polar Pca2₁ HfO2 with cation-site fractions of 3.12% La and 3.12% Nb (stress-free, one quasi-random Hf30LaNbO64 cell, single domain, axis 1 the long one and 3 along the polarization as counted from fluorite) was studied in LDA (remark: not checked against measurements), where its elastic constant C11 equals 409 GPa, its elastic constant C22 equals 409 GPa, its elastic constant C33 equals 385 GPa, its elastic constant C23 equals 140 GPa, its elastic constant C13 equals 130 GPa and its elastic constant C12 equals 168 GPa.
the gas-phase dissociative ionization e⁻ + SnHEt → SnH⁺ + C2H5 + 2 e⁻ was studied in PBE0-D3(BJ)//ωB97X-D3(BJ) (remark: not checked against measurements), where its thermochemical threshold energy at 0 K equals 9.39 eV.
An O atom (bonded to 2 In and 2 Zn; 2.70 Å from the defect) at an O vacancy (charge 0; the missing O was bonded to 3 In and 1 Zn; nearest metals Zn at 1.6 Å, In at 1.6 Å, In at 2.3 Å, In at 2.5 Å and Ga at 3.6 Å) in am-InGaZnO4 was studied in r2SCAN (remark: such values missed their lab check; a learned potential made the glass; the sign means little, as η is near 1), where its quadrupole coupling C_Q of ¹⁷O equals 2.68 MHz and its field-gradient asymmetry η equals 0.98.
CuAuSn (I4/mmm) ((101) top surface, current in that plane and perpendicular to [010], single crystal with fully diffuse surfaces) was studied in r²SCAN + a Boltzmann size-effect model (remark: not checked against measurements; its bulk resistivity comes from a calculation that missed its lab check), where its square-wire resistivity at 295 K (5 nm wide) equals 42.7 μΩ cm, its square-wire resistivity at 295 K (10 nm wide) equals 28.6 μΩ cm and its square-wire resistivity at 295 K (20 nm wide) equals 21.6 μΩ cm.
Within ωB97M-V//ωB97X-D3(BJ), the gas-phase ion-pair formation e⁻ + HfCp(OMe) → HfCp⁺ + OCH3⁻ + e⁻ (remark: not checked against measurements; spin-contaminated; a ground state's spin is unsure) is found to have a thermochemical threshold energy at 0 K of 9.77 eV.
Within HSE06 + Boltzmann transport with a constant mean free path, K2Mg5Sn3 (I4/mmm) (r2SCAN structure) (remark: not checked against measurements) is found to have a transverse orbital magnetoresistance Δρ/ρ (averaged over three axes, with field times mean free path at 100 T nm) of 7.3 %, a transverse orbital magnetoresistance Δρ/ρ (averaged over three axes, with field times mean free path at 1000 T nm) of 160 %, a longitudinal orbital magnetoresistance Δρ/ρ (averaged over three axes, with field times mean free path at 100 T nm) of 2.5 % and a longitudinal orbital magnetoresistance Δρ/ρ (averaged over three axes, with field times mean free path at 1000 T nm) of 20 %.
Within ωB97M(2)//PBE0-D3(BJ), the gas-phase reaction BiEt → Bi + Et (remark: not checked against measurements) is found to have a bond dissociation enthalpy at 298 K of 154.9 kJ/mol.
Bis(cyclopentadienyl)cobalt adsorbed on a full inhibitor layer of butanethiol (bound by BuSH → C4H9S* + ½ H2; 6.1 per nm²), less one molecule per cell, on bare Cu(111) (1.48 nm² cell) was studied in transition-state theory on r²SCAN+rVV10 (remark: not checked against measurements; with estimated vibrations), where its Arrhenius activation energy of molecular desorption (250 °C) equals 0.50 eV, its log10 of the prefactor of molecular desorption in s⁻¹ (250 °C) equals 16.5, its log10 of the rate constant of molecular desorption in s⁻¹ (150 °C) equals 10.4, its log10 of the rate constant of molecular desorption in s⁻¹ (250 °C) equals 11.6 and its log10 of the rate constant of molecular desorption in s⁻¹ (350 °C) equals 12.4.